First-principles data

## otherwise H-terminated 4H-SiC(000-1), reaction SiCl2(g) → SiCl2* (addition to dangling bonds; one Si atom bonds to the bare site) at a bare C atom, co-adsorbed H on an adjacent C, slab supercell with 0.98 nm² surface area per side
r²SCAN+rVV10 results
length of the newly formed Si-C bond in the product: 1.85 Å

## (100) silicon with a 2×1 dimer reconstruction and every dimer atom singly F-terminated, etch step (*Si)2(*SiF)SiF + CF2(g) → (*Si)2SiF-CF2-*SiF (CF2 inserting into the Si-Si dimer bond), 1.18 nm² supercell
r²SCAN+rVV10 results
length of the new Si-C bond in the product (shorter of two): 1.94 Å
length of the new Si-C bond in the product (longer of two): 1.94 Å

## α-cristobalite SiO2(101) with 4.9 F per nm², etch step (*O)3SiF + CF2(g) → (*O)2SiF-CF2-*O (CF2 inserting into the Si-O back bond), 1.63 nm² cell
r²SCAN+rVV10 results
new Si-C bond length in the product: 1.90 Å
new O-C bond length in the product: 1.37 Å